We ran ωB97M-V/SMD//B3LYP-D4 on the AlP model cluster AlCl2(H2O)-PH2 at the second intermediate of its aluminum–phosphorus bond cleavage by HCl in aqueous medium (3 further explicit waters, etchant at 1 mol/L, its parts already together, a path on which the metal first binds the new group; at this point: with the bond whole and a new group other than water on the metal) and found that its Wiberg bond order between the central Al and the leaving P is 0.48, its intrinsic atomic orbital (IAO) charge on the Al center is 0.97 e and its IAO charge q(P) of the leaving atom is 0.24 e.